Simulation summary

Compound & Space group & System & Theory & Remark & Result & measured \\
\hline
rhombohedral ordered Ga$_{0.5}$Al$_{0.5}$As$_{0.5}$P$_{0.5}$ & R3m & temperature: 300 & hybrid DFT (HSE06) & - & maximum directional lattice thermal conductivity κ$_{lat}$ at T = 300 K (BTE with HSE06 force constants) 52.29 W/m·K; isotopically pure mean κ$_L$ at 300 K (HSE06, BTE) 49.15 W/m·K; four-phonon scattering rate normalized to the total rate for heat-carrying phonons at 300 K (BTE at the HSE06 level) 8.7 %; cutoff MFP giving half of the total lattice thermal conductivity at 300 K by the BTE with the HSE06 hybrid functional 194.6 nm; lattice thermal conductivity along the a axis at 300 K from the Boltzmann transport equation with HSE06 52.29 W/m·K; b-axis lattice thermal conductivity at 300 K (HSE06, phonon BTE) 52.29 W/m·K & - \\
monoclinic FeCu$_2$Na$_3$O$_6$ & C2/m & temperature: 300, grain: 50 & hybrid DFT (HSE06) & without scattering by spins & maximum directional lattice thermal conductivity κ$_{lat}$ at T = 300 K (BTE with HSE06 force constants) 6.38 W/m·K; isotopically pure mean κ$_L$ at 300 K (HSE06, BTE) 4.42 W/m·K; lattice thermal conductivity along the a axis at 300 K from the Boltzmann transport equation with HSE06 3.59 W/m·K; b-axis lattice thermal conductivity at 300 K (HSE06, phonon BTE) 6.38 W/m·K; lattice thermal conductivity along the c axis at 300 K (BTE, HSE06) 3.11 W/m·K & - \\
orthorhombic Mg$_2$AsN$_3$ & Cmc2$_1$ & - & hybrid DFT (HSE06) & - & maximum directional lattice thermal conductivity κ$_{lat}$ at T = 300 K (BTE with HSE06 force constants) 50.98 W/m·K & - \\
tetragonal HoRbTe$_4$ & P4/nbm & - & hybrid DFT (HSE06) & - & maximum directional lattice thermal conductivity κ$_{lat}$ at T = 300 K (BTE with HSE06 force constants) 1.50 W/m·K; increase in lattice thermal conductivity on isotopic purification at 300 K (HSE06) 0.64 % & - \\
rhombohedral AlZnSbTe & R3m & temperature: 300 & HSE06+D3 & - & maximum directional lattice thermal conductivity κ$_{lat}$ at T = 300 K (BTE with HSE06 force constants) 18.54 W/m·K; isotopically pure mean κ$_L$ at 300 K (HSE06, BTE) 18.60 W/m·K; four-phonon scattering rate normalized to the total rate for heat-carrying phonons at 300 K (BTE at the HSE06 level) 17.0 %; cutoff MFP giving half of the total lattice thermal conductivity at 300 K by the BTE with the HSE06 hybrid functional 137.0 nm; lattice thermal conductivity along the a axis at 300 K from the Boltzmann transport equation with HSE06 18.54 W/m·K; b-axis lattice thermal conductivity at 300 K (HSE06, phonon BTE) 18.54 W/m·K & - \\
orthorhombic InCa$_2$SbN$_4$ & Pmn2$_1$ & - & hybrid DFT (HSE06) & - & maximum directional lattice thermal conductivity κ$_{lat}$ at T = 300 K (BTE with HSE06 force constants) 23.41 W/m·K & - \\
baddeleyite-type NbON & P21/c & - & hybrid DFT (HSE06) & - & maximum directional lattice thermal conductivity κ$_{lat}$ at T = 300 K (BTE with HSE06 force constants) 21.20 W/m·K & - \\
monoclinic Na$_3$NbO$_4$ (trisodium niobate) & C2/m & - & hybrid DFT (HSE06) & - & maximum directional lattice thermal conductivity κ$_{lat}$ at T = 300 K (BTE with HSE06 force constants) 1.85 W/m·K; increase in lattice thermal conductivity on isotopic purification at 300 K (HSE06) 0.03 % & - \\
orthorhombic Zn$_2$MgS$_3$ & Cmc2$_1$ & - & hybrid DFT (HSE06) & - & maximum directional lattice thermal conductivity κ$_{lat}$ at T = 300 K (BTE with HSE06 force constants) 16.73 W/m·K & - \\
monoclinic In$_2$Zn$_3$Te$_6$ & Cm & temperature: 300 & hybrid DFT (HSE06) & - & maximum directional lattice thermal conductivity κ$_{lat}$ at T = 300 K (BTE with HSE06 force constants) 3.69 W/m·K; isotopically pure mean κ$_L$ at 300 K (HSE06, BTE) 3.53 W/m·K; four-phonon scattering rate normalized to the total rate for heat-carrying phonons at 300 K (BTE at the HSE06 level) 9.9 %; cutoff MFP giving half of the total lattice thermal conductivity at 300 K by the BTE with the HSE06 hybrid functional 91.5 nm; lattice thermal conductivity along the a axis at 300 K from the Boltzmann transport equation with HSE06 3.69 W/m·K; b-axis lattice thermal conductivity at 300 K (HSE06, phonon BTE) 3.12 W/m·K & - \\
monoclinic GaZnCuTe$_3$ & Cm & temperature: 300, grain: 20 & hybrid DFT (HSE06) & - & maximum directional lattice thermal conductivity κ$_{lat}$ at T = 300 K (BTE with HSE06 force constants) 10.21 W/m·K; isotopically pure mean κ$_L$ at 300 K (HSE06, BTE) 9.37 W/m·K; four-phonon scattering rate normalized to the total rate for heat-carrying phonons at 300 K (BTE at the HSE06 level) 14.0 %; cutoff MFP giving half of the total lattice thermal conductivity at 300 K by the BTE with the HSE06 hybrid functional 126.1 nm; lattice thermal conductivity along the a axis at 300 K from the Boltzmann transport equation with HSE06 8.92 W/m·K; b-axis lattice thermal conductivity at 300 K (HSE06, phonon BTE) 10.21 W/m·K & - \\
stannite GaZn$_2$CuSe$_4$ & I$\bar{4}$2m & temperature: 300 & hybrid DFT (HSE06) & - & maximum directional lattice thermal conductivity κ$_{lat}$ at T = 300 K (BTE with HSE06 force constants) 9.26 W/m·K; isotopically pure mean κ$_L$ at 300 K (HSE06, BTE) 8.63 W/m·K; four-phonon scattering rate normalized to the total rate for heat-carrying phonons at 300 K (BTE at the HSE06 level) 12.9 %; cutoff MFP giving half of the total lattice thermal conductivity at 300 K by the BTE with the HSE06 hybrid functional 133.6 nm; lattice thermal conductivity along the a axis at 300 K from the Boltzmann transport equation with HSE06 8.12 W/m·K; b-axis lattice thermal conductivity at 300 K (HSE06, phonon BTE) 8.12 W/m·K & - \\
post-perovskite PtCaO$_3$ & - & - & hybrid DFT (HSE06) & - & maximum directional lattice thermal conductivity κ$_{lat}$ at T = 300 K (BTE with HSE06 force constants) 47.26 W/m·K; increase in lattice thermal conductivity on isotopic purification at 300 K (HSE06) 1.48 % & - \\
tetragonal MgGeAs$_2$ (magnesium germanium diarsenide) & I$\bar{4}$2d & - & hybrid DFT (HSE06) & - & maximum directional lattice thermal conductivity κ$_{lat}$ at T = 300 K (BTE with HSE06 force constants) 17.16 W/m·K & - \\
SrHfB2O6 & R-3 & - & hybrid DFT (HSE06) & - & maximum directional lattice thermal conductivity κ$_{lat}$ at T = 300 K (BTE with HSE06 force constants) 5.65 W/m·K & - \\
As2Te2Se & R-3m & temperature: 300 & HSE06+D3 & - & maximum directional lattice thermal conductivity κ$_{lat}$ at T = 300 K (BTE with HSE06 force constants) 2.25 W/m·K; isotopically pure mean κ$_L$ at 300 K (HSE06, BTE) 1.77 W/m·K; four-phonon scattering rate normalized to the total rate for heat-carrying phonons at 300 K (BTE at the HSE06 level) 11.1 %; cutoff MFP giving half of the total lattice thermal conductivity at 300 K by the BTE with the HSE06 hybrid functional 9.9 nm; lattice thermal conductivity along the a axis at 300 K from the Boltzmann transport equation with HSE06 2.25 W/m·K; b-axis lattice thermal conductivity at 300 K (HSE06, phonon BTE) 2.25 W/m·K & - \\
tetragonal ordered Mg$_{0.5}$Hg$_{0.5}$Te & I$\bar{4}$2d & temperature: 300 & hybrid DFT (HSE06) & - & maximum directional lattice thermal conductivity κ$_{lat}$ at T = 300 K (BTE with HSE06 force constants) 1.21 W/m·K; isotopically pure mean κ$_L$ at 300 K (HSE06, BTE) 1.21 W/m·K; four-phonon scattering rate normalized to the total rate for heat-carrying phonons at 300 K (BTE at the HSE06 level) 25.7 %; cutoff MFP giving half of the total lattice thermal conductivity at 300 K by the BTE with the HSE06 hybrid functional 94.2 nm; lattice thermal conductivity along the a axis at 300 K from the Boltzmann transport equation with HSE06 1.21 W/m·K; b-axis lattice thermal conductivity at 300 K (HSE06, phonon BTE) 1.21 W/m·K & - \\
monoclinic Sn$_3$Zn$_2$O$_8$ & C2/m & temperature: 300 & hybrid DFT (HSE06) & - & maximum directional lattice thermal conductivity κ$_{lat}$ at T = 300 K (BTE with HSE06 force constants) 24.35 W/m·K; isotopically pure mean κ$_L$ at 300 K (HSE06, BTE) 19.45 W/m·K; four-phonon scattering rate normalized to the total rate for heat-carrying phonons at 300 K (BTE at the HSE06 level) 4.7 %; cutoff MFP giving half of the total lattice thermal conductivity at 300 K by the BTE with the HSE06 hybrid functional 158.7 nm; lattice thermal conductivity along the a axis at 300 K from the Boltzmann transport equation with HSE06 12.10 W/m·K; b-axis lattice thermal conductivity at 300 K (HSE06, phonon BTE) 22.01 W/m·K & - \\
Li2CdSnS4 & Pmn21 & - & hybrid DFT (HSE06) & - & maximum directional lattice thermal conductivity κ$_{lat}$ at T = 300 K (BTE with HSE06 force constants) 8.15 W/m·K; increase in lattice thermal conductivity on isotopic purification at 300 K (HSE06) 2.84 % & - \\
alpha-aluminum(III) oxide & R$\bar{3}$c & temperature: 300 & hybrid DFT (HSE06) & - & maximum directional lattice thermal conductivity κ$_{lat}$ at T = 300 K (BTE with HSE06 force constants) 38.08 W/m·K; isotopically pure mean κ$_L$ at 300 K (HSE06, BTE) 35.74 W/m·K; four-phonon scattering rate normalized to the total rate for heat-carrying phonons at 300 K (BTE at the HSE06 level) 3.1 %; cutoff MFP giving half of the total lattice thermal conductivity at 300 K by the BTE with the HSE06 hybrid functional 49.0 nm; lattice thermal conductivity along the a axis at 300 K from the Boltzmann transport equation with HSE06 34.49 W/m·K; b-axis lattice thermal conductivity at 300 K (HSE06, phonon BTE) 34.49 W/m·K & thermal conductivity = 0.3 W/(cm K), or 30 W/(m K) (corundum, in the basal plane, 298 K) \\
orthorhombic TiBi$_2$O$_5$ & Cmc2$_1$ & temperature: 300 & hybrid DFT (HSE06) & - & maximum directional lattice thermal conductivity κ$_{lat}$ at T = 300 K (BTE with HSE06 force constants) 1.89 W/m·K; isotopically pure mean κ$_L$ at 300 K (HSE06, BTE) 1.47 W/m·K; four-phonon scattering rate normalized to the total rate for heat-carrying phonons at 300 K (BTE at the HSE06 level) 21.9 %; cutoff MFP giving half of the total lattice thermal conductivity at 300 K by the BTE with the HSE06 hybrid functional 4.5 nm; lattice thermal conductivity along the a axis at 300 K from the Boltzmann transport equation with HSE06 1.16 W/m·K; b-axis lattice thermal conductivity at 300 K (HSE06, phonon BTE) 1.36 W/m·K & - \\
monoclinic Te$_2$O$_5$ (tellurium pentoxide) & P2$_1$ & - & hybrid DFT (HSE06) & - & maximum directional lattice thermal conductivity κ$_{lat}$ at T = 300 K (BTE with HSE06 force constants) 8.66 W/m·K & - \\
trigonal Ta$_4$Ba$_5$O$_{15}$ & P$\bar{3}$m1 & - & hybrid DFT (HSE06) & - & maximum directional lattice thermal conductivity κ$_{lat}$ at T = 300 K (BTE with HSE06 force constants) 3.01 W/m·K & - \\
HfGeTe4 & Cmc21 & temperature: 300 & HSE06+D3 & - & maximum directional lattice thermal conductivity κ$_{lat}$ at T = 300 K (BTE with HSE06 force constants) 6.57 W/m·K; isotopically pure mean κ$_L$ at 300 K (HSE06, BTE) 3.85 W/m·K; four-phonon scattering rate normalized to the total rate for heat-carrying phonons at 300 K (BTE at the HSE06 level) 4.0 %; cutoff MFP giving half of the total lattice thermal conductivity at 300 K by the BTE with the HSE06 hybrid functional 47.8 nm; lattice thermal conductivity along the a axis at 300 K from the Boltzmann transport equation with HSE06 6.57 W/m·K; b-axis lattice thermal conductivity at 300 K (HSE06, phonon BTE) 1.69 W/m·K & - \\